Calculations on zinc at the silicon position in 3C-carborundum (F-43m) (neutral, 2 unpaired electrons, 1e20 defects/cm³) with r2SCAN + T-matrix and Boltzmann transport (remark: this method missed its lab check; leaves out scattering by the defect's spin or reorientation; may not be converged in the phonon mesh; rough, as its spin state depends on the k-points) yield a LTC at 300 K with the defect modelled solely by its mass difference ΔM of 288 W m⁻¹ K⁻¹ and a κ<sub>lat</sub> at 300 K with the defect modeled as a pure force-constant perturbation of 214 W m⁻¹ K⁻¹.